Task: estimate the HSE06+SOC result for GaAs/Al₀.₄₃₇₅Ga₀.₅₆₂₅As₀.₈₁₂₅Sb₀.₁₈₇₅ on GaAs(001).
Answer: Ec(second layer) - Ec(first layer) 0.305 eV, Ev(first layer) - Ev(second layer) -0.064 eV, theoretical band gap of the first layer 1.304 eV and theoretical band gap of the second layer 1.546 eV

Q: What does HSE give for cubic Ge (100) with a tetragonal ZnSiAs₂ (100) overlayer, coincidence cell 3 (remark: this method missed its lab check)?
A: The Ev(film) - Ev(substrate) is -0.38 eV and the Ec(film) - Ec(substrate) is 0.60 eV.

Task: estimate the HSE06+SOC result for Hg₀.₁₂₅Zn₀.₈₇₅S₀.₁₈₇₅Se₀.₈₁₂₅/CdS on GaAs(001).
Answer: Ec(second layer) - Ec(first layer) -0.522 eV, Ev(first layer) - Ev(second layer) 0.578 eV, theoretical band gap of the first layer 1.986 eV and theoretical band gap of the second layer 2.043 eV

Task: estimate the r²SCAN+rVV10 with dielectric-dependent hybrid r²SCAN band edges result for tetragonal AgInS₂ (110) with a tetragonal AgAlSe₂ (110) overlayer, coincidence cell 3 (remark: this method missed its lab check).
Answer: Ev(film) - Ev(substrate) 0.05 eV and Ec(film) - Ec(substrate) 1.08 eV

Task: estimate the r²SCAN+rVV10 result for Ti (0001) in contact with TaSi₂ (0001) (remark: this method failed its lab check).
Answer: work of separation 5.03 J/m2, work of adhesion (capped at twice the metal surface energy) 4.81 J/m2 and angle of contact 0 °

Q: What does HSE06+SOC give for AlAs₀.₁₈₇₅Sb₀.₈₁₂₅/InAs on InAs(110)?
A: The Ec(second layer) - Ec(first layer) is -1.319 eV, the Ev(first layer) - Ev(second layer) is 0.123 eV, the theoretical band gap of the first layer is 1.496 eV and the theoretical band gap of the second layer is 0.300 eV.

Q: What does r²SCAN+rVV10 give for I4/mcm W5Si3(110) on P-6m2 WN(0001)?
A: The work of separation is 6.24 J/m2, the shortest interatomic distance across the interface is 2.56 Å and the Φ(film) − Φ(substrate) is -0.66 eV.

Q: What does r²SCAN+rVV10 give for trigonal Te (101̄0) deposited on InSe (0001) (P6₃/mmc)?
A: The work of separation is 0.24 J/m2, the shortest interatomic distance across the interface is 3.49 Å and the interface dipole barrier is -0.10 eV.